compound & symmetry & system & functional & remark & result \\
\hline
theta-Al2O3 & C2/m & vacancy of Al, charge +2, spin 3/2, on the Al site with 4 O at a mean 1.77 Å, about C1 symmetry, nucleus: O with 1 O at 1.32 Å and 2 Al at 1.92 to 2.10 Å, 5.35 Å from the atom with the most spin & r2SCAN on HSE06 geometries & a lower, rearranged state exists; the state is in doubt; the ground state is unsure & C$_{Q}$(¹⁷O) -14.5 MHz; integrated spin magnetization in the atom's Voronoi volume 0.305 electrons \\
bond cleavage in SiH$_{3}$Cl* giving SiH$_{2}$Cl* + H* on Si-terminated C54-TiSi$_{2}$(111) after preadsorption of 10.3 Cl atoms nm⁻² & - & lateral cell area: 1.36 nm² & harmonic transition-state theory on rev-vdW-DF2 & this method missed its lab check on clean surfaces' barriers; the layer has a lower arrangement that the search missed; the surface itself rearranges; counts from the reactant's rearranged layer; the top may be too high, as its layer is in a higher form than the reactant's; may include a further rebuilding of the surface & log10 of the reactive sticking coefficient at 300 °C, neglecting site blocking by the layer -12.3 \\
gaseous zirconium tetrafluoride (ZrF4) & - & Zr atom (bonded to 4 F), isolated-molecule calculation & HSE06 ΔSCF on r2SCAN+rVV10 geometries & its lab check passed, but lacked some of these elements; its calibration, in a metal, may not carry over; less sure for a transition metal in a compound & Zr 3d5/2 CEBE (vs. vacuum, calibrated to one measured line) 190.77 eV \\
CHC* on Ru(10$\bar{1}$5) & - & lateral cell area: 1.35 nm² & rev-vdW-DF2 & - & work function at an adsorbate density of 0.7 nm⁻² 4.79 eV; mean Bader partial charge summed over each adsorbate, at 0.7 adsorbates per square nanometer -0.76 e; work function at an adsorbate density of 3.0 nm⁻² 4.58 eV; mean Bader partial charge summed over each adsorbate, at 3.0 adsorbates per square nanometer -0.76 e; work function at an adsorbate density of 4.4 nm⁻² 4.44 eV; mean Bader partial charge summed over each adsorbate, at 4.4 adsorbates per square nanometer -0.71 e \\
a-SiC:H with 42 at.% H (modeled as Si$_{40}$C$_{44}$H$_{60}$) & - & reaction Si-CH3 + HCl → Si-Cl + CH4 of one molecule with one Si-CH3 bond, lowest value found among bonds of this type & PBE0-D3(BJ) on r2SCAN+rVV10 geometries & barely checked against measurements; the glass is a bond-switching model; probably about 0.2 eV too low, to judge by coupled cluster on molecules & ΔE‡ (relative to the separated gas molecule and glass) 0.98 eV \\
amorphous HfO2 with 6.7 OH per nm² & - & reaction [C4H10O3Si]H* + HfCp(NMe2)3 → [C4H10O3Si]Hf(C5H5)(NMe2)2* + HNMe2 (HfCp(NMe2)3 = (cyclopentadienyl)tris(dimethylamido)hafnium) at a full inhibitor layer of butyltrihydroxysilane (bound by Si(nBu)(OH)3 + OH* → SiC4H11O3* + H2O; 4.2 per nm²), less one molecule per cell,, 1.19 nm² cell & HSE06-D3(BJ)//r2SCAN+rVV10 & not checked against measurements; an unconfirmed saddle; one patch of a glass that a learned potential made; the reference layer relaxed to a lower form & E$_{TS}$ relative to the separated reactants -0.72 eV; reaction barrier from the adsorbed state 0.20 eV \\
hexagonal tungsten carbide (WC) & No. 187 & freestanding 1.06-nm-diameter nanowire oriented along the [0001] direction, modeled as a periodic W$_{12}$C$_{12}$ cell of 24 atoms & RPBE on rescaled r2SCAN geometries & this method missed its lab check on elements' work functions & work function 4.88 eV \\
low-density amorphous structure of InGaZnO$_{4}$ at 5.24 grams per cubic centimetre & - & In atom (bonded to 5 O at 2.03 to 2.28 Å), non-defective cell, melt-quench realization 6 & r2SCAN with semicore states & such values missed their lab check, which had only other elements; a learned potential made the glass & C_Q(¹¹⁵In) -406 MHz \\
a-SiO$_{2}$ (4.1 OH/nm²) & - & reaction PhSH → SPh* + H* (by S-H scission, opening one of the surface's Si-O bonds; PhSH = benzenethiol), A = 1.45 nm², P = 10 Pa & transition-state theory on rev-vdW-DF2//r2SCAN+rVV10 & this method missed its lab check on sticking probabilities; one patch of a glass that a learned potential made; the product can fall back, so it assumes a further step that takes 1 s; the slab has a lower form; with estimated vibrations & log10 of the site-normalized net reaction rate in s⁻¹ at 150 °C, with competing channels neglected -18.3; log10 of the site-normalized net reaction rate in s⁻¹ at 250 °C, with competing channels neglected -17.7; log10 of the site-normalized net reaction rate in s⁻¹ at 350 °C, with competing channels neglected -17.3; log10 of the site-normalized net reaction rate in s⁻¹ at 450 °C, with competing channels neglected -17.1 \\
a 3-atom Cu cluster on Cu(111) & - & lowest form found, unreacted with the surface & RPBE & the same calculation in r2SCAN+rVV10 missed its lab check & energy gain per atom on clustering of isolated adatoms (positive if clustering is favourable) 0.15 eV; E_(N−1) + E$_{1}$ − E$_{N}$ (adsorbed clusters and isolated adatom) 0.30 eV; E$_{f}$/atom, referenced to the bulk metal 0.55 eV; E$_{b}$ = (E$_{slab}$ + n E$_{atom}$ − E$_{cluster}$/slab)/n 2.48 eV \\
P–Hf pair (neutral atoms, isolated) & - & different orbitals for different spins, lowest state found & scalar-relativistic r2SCAN & - & net number of unpaired spins at a separation of 0.25 Å 1; net number of unpaired spins at a separation of 0.3 Å 1; net number of unpaired spins at a separation of 0.35 Å 1; net number of unpaired spins at a separation of 0.4 Å 1; net number of unpaired spins at a separation of 0.45 Å 1; net number of unpaired spins at a separation of 0.5 Å 1 \\
Mo on W's site beside a vacancy of S in free-standing monolayer 2H-WS2 & - & - & r2SCAN+rVV10+SOC & such values missed their lab check & (1-/0) thermodynamic transition level above the valence band edge 1.40 eV; (1-/0) thermodynamic transition level below the conduction band edge 0.31 eV; (0/-1) transition level referenced to vacuum -4.32 eV \\
diamond cubic silicon & No. 227 & boron at a substitutional site next to nitrogen at a substitutional site (B$_{Si}$–N$_{Si}$), charge -1, spin 1/2, about C3v symmetry, nucleus: N with 3 Si at 1.83 to 1.84 Å, part of the defect, 3.48 Å from the atom with the most spin & PBEsol on HSE06 geometries & sensitive to the k-mesh & a$_{iso}$(¹⁴N) 36.0 MHz; axial part b of the ¹⁴N hyperfine interaction (A∥ = a$_{iso}$ + 2b) 0.08 MHz; quadrupolar coupling constant C$_{Q}$ for nitrogen-14 -2.95 MHz; integrated spin magnetization in the atom's Voronoi volume 0.027 electrons \\
CF3 adsorbed on TiN(111), with a full layer of NH in the places of the next N & - & coverage 1.08 per nm², intact & rev-vdW-DF2 & an idealized termination; a bond of the surface opens & shortest C(adsorbate)-N(surface) bond length 1.35 Å \\
SiH$_{4}$* + Cl* → SiH$_{3}$* + HCl* on the Si-terminated (10$\bar{1}$1) surface of hexagonal MoSi$_{2}$ & - & - & harmonic transition-state theory on optB88-vdW//rev-vdW-DF2 & the same calculation in rev-vdW-DF2 missed its lab check on barriers & log10 of the forward rate coefficient in s⁻¹ per surface site at 200 °C, for unit coverages of the reactants -6.8; log10 of the forward rate coefficient in s⁻¹ per surface site at 300 °C, for unit coverages of the reactants -3.5; log10 of the forward rate coefficient in s⁻¹ per surface site at 400 °C, for unit coverages of the reactants -1.2; log10 of the backward rate constant in site⁻¹ s⁻¹ at 300 °C and unit coverages 2.5 \\
SiC & P63mc & double Shockley stacking fault (6,2) on (0001), 4H polytype, Zhdanov numbers counted towards the Si face, under 3% tensile strain along the plane's normal, counting the work against that constant stress & LDA on r2SCAN geometries & - & electron potential energy discontinuity at the fault, positive if higher on the cation-face side -0.181 eV \\
the reaction Al(CH2CHCH2)Cl* → Al(CH2CHCH2)* + Cl* on Al/Rh-terminated RhAl(110) & - & - & rev-vdW-DF2 & this method missed its lab check & activation energy (E$_{a}$) relative to the adsorbed reactant state 0.56 eV \\
bare GaAs(001)-c(4×4)α & - & reaction AsH3(g) → AsH2* + H* (dissociative adsorption; AsH2 goes to the Ga atom and H to the As atom) at the two atoms of one dimer (bare Ga and bare As), middle dimer of the dimer group, 1.28 nm² slab cell & rev-vdW-DF2//r2SCAN+rVV10 & not checked against measurements & reactant adsorption energy (negative if bound) -0.48 eV; energy of the product relative to the separated reactants -0.49 eV \\
GaMe3 adsorbed on Ge(100)-(2×1), with one H on each dimer atom & - & coverage 0.78 per nm², intact & r2SCAN+rVV10 & at best metastable, as a reacted form is lower in r2SCAN+rVV10 & shortest Ga(adsorbate)-H(surface) bond length 2.05 Å; largest Ga-C bond length change upon adsorption 0.012 Å \\
reaction NH$_{2}$* → NH* + H* on Mo(110) precovered with 7.1 NH per nm² & - & lateral cell area: 1.12 nm² & optB88-vdW//rev-vdW-DF2 & the same calculation in rev-vdW-DF2 missed its lab check on clean surfaces' barriers; the layer has a lower arrangement that the search missed; the barrier may be too high, as the path starts above the reactants' lowest state; the layer rearranges into a lower form than its reference; the search may have missed a lower arrangement of the layer & activation energy (E$_{a}$) relative to the adsorbed reactant state 0.69 eV; ΔΔE_TS (covered − clean, each vs. gas phase) 0.32 eV \\
aqueous cleavage of the Ti-N bond of Ti(NH2)3-NHTi(NH2)3 (a cluster model of a nitrogen-rich nitride of Ti) by HCl & - & microsolvated by 3 additional H2O, c(preassociated etchant) = 1 mol/L, direct path without an adduct & r2SCAN-D4/SMD//B3LYP-D4 & this method missed its lab check; the metal has fewer neighbors than in many solids, so may react far more easily than its film; the metal may hold too few waters; ωB97M-V's barriers on metals are below measured ones; forms with a further bridge, which can be much lower, were left out & ΔG‡(25 °C, largest rise from reactants or any earlier minimum) 52.2 kJ mol⁻¹; log10 of the pseudo-first-order Eyring rate constant per bond in s⁻¹ at 25 °C and 1 mol/L preassociated etchant 3.6 \\
gas-phase dissociation InH2(NHMe) → InH2 + NHMe & - & - & CCSD(T)//ωB97X-D3(BJ) & not checked against measurements & D_0 3.03 eV \\
wurtzite gallium(III) nitride & - & nitrogen vacancy (V$_{N}$), total magnetic moment 0 μB for q = +3 and 1 μB for q = +2 & r2SCAN & one charge is never the lowest (negative U); one charge would lose its carrier to a band; such energies were too low in their lab check & vertical emission energy for recombination of a conduction band electron with the defect in charge state +3 1.59 eV; vertical absorption energy for exciting a valence band electron to the defect at charge +3 0.77 eV \\
a-InGaZnO (In:Ga:Zn = 4:2:3) with one O atom replaced by N & - & original O-site coordination: 1 Zn + 3 In at 2.08, 2.11, 2.18 and 2.21 Å, respectively & r2SCAN & a learned potential made the glass; not checked against measurements, and a related check on crystals missed; a single hole may be bound too weakly; one site in one model & effective correlation energy U 0.53 eV \\
wurtzite AlN with 16.7% B and 16.7% Lu on the cation sublattice & - & σ = 0, monodomain, single SQS configuration, Al$_{32}$B$_{8}$Lu$_{8}$N$_{48}$ & LDA & the same calculation in r2SCAN+rVV10 missed its lab check & piezoelectric strain coefficient d$_{33}$ 11.7 pm/V; piezoelectric strain coefficient d$_{31}$ -4.6 pm/V; piezoelectric strain coefficient d$_{15}$ -2.5 pm/V; substrate-clamped piezoelectric response d33,f along c 7.70 pm/V \\
zinc-blende indium(III) antimonide & No. 216 & hydrogen substitutional on antimony (H$_{Sb}$) & r2SCAN+rVV10 & - & nearest-neighbour H–In distance, charge state +2 1.79 Å; displacement of H from the lattice site in charge state +2 0.89 Å; nearest-neighbour H–In distance, charge state 0 1.81 Å; displacement of H from the lattice site in charge state 0 1.03 Å \\
gaseous ZrH3Cl & - & name: chlorotrihydridozirconium & binary-encounter-Bethe (BEB) theory on Hartree-Fock orbitals with an ωB97M-V threshold & not checked against measurements; Hartree-Fock's electronic state may differ from DFT's & Maxwell-averaged electron ionisation rate coefficient ⟨σv⟩ at T$_{e}$ = 2 eV 2.1e-16 m³/s; Maxwell-averaged electron ionisation rate coefficient ⟨σv⟩ at T$_{e}$ = 3 eV 2e-15 m³/s; Maxwell-averaged electron ionisation rate coefficient ⟨σv⟩ at T$_{e}$ = 5 eV 1.4e-14 m³/s; Maxwell-averaged electron ionisation rate coefficient ⟨σv⟩ at T$_{e}$ = 10 eV 7e-14 m³/s \\
gas-phase dissociative electron attachment e⁻ + Sn(allyl)Cl3 → SnCl3 + allyl⁻ & - & - & ωB97M-V//ωB97X-D3(BJ) & not checked against measurements & thermochemical threshold at 0 K 1.75 eV \\
wurtzite indium(III) nitride & - & hydrogen substitutional on nitrogen (H$_{N}$), +2 charge state, 1 × 10²⁰ defects per cm³, excluding phonon scattering by free carriers & PBEsol (partly with r2SCAN force constants) + T-matrix and Boltzmann transport & the same calculation in r2SCAN missed its lab check on dopants that give free carriers; the host's gap nearly or wholly closes in this functional; rough, as an atom is too loosely held to be harmonic & average phonon-defect scattering rate at 0.5 THz due to the mass difference only 0.00027 ns⁻¹; average phonon-defect scattering rate at 1 THz due to the mass difference only 0.0041 ns⁻¹; average phonon-defect scattering rate at 1.5 THz due to the mass difference only 0.020 ns⁻¹; average phonon-defect scattering rate at 2 THz due to the mass difference only 0.065 ns⁻¹; average phonon-defect scattering rate at 3 THz due to the mass difference only 0.38 ns⁻¹; average phonon-defect scattering rate at 4 THz due to the mass difference only 0.28 ns⁻¹ \\
the aqueous equilibrium [SnCl2(OH)2(H2O)2] ⇌ [SnCl2(OH)3(H2O)]⁻ + H⁺ & - & - & PBE0-D3(BJ)/SMD//B3LYP-D4 with 12 explicit outer waters & the same calculation in ωB97M-V/SMD missed its lab check; the method's mean absolute error on like measurements is 2.2 log units & acid dissociation constant (pKa) at 25 °C 1.2 \\
the gas-phase dissociative electron attachment e⁻ + WCl4(OH) → WCl4 + OH⁻ & - & - & r2SCAN-D4//ωB97X-D3(BJ) & not checked against measurements & thermochemical threshold at 0 K 1.99 eV \\
second transition state in the aqueous cleavage of the Si-Si bond of Si(SiH3)F2-SiH3 (a cluster model of silicon) by F⁻ with NH4⁺ & - & 3 further explicit waters, etchant at 1 mol/L, its parts already together, associative path; at this point: Si-O forms and Si-Si breaks & B3LYP-D4/C-PCM & - & distance between the central Si and the leaving Si 3.491 Å; imag. freq. (abs. value) 47 cm⁻¹; silicon–oxygen separation along the forming bond 2.966 Å; angle between the forming bond and the leaving-group bond 102 degrees \\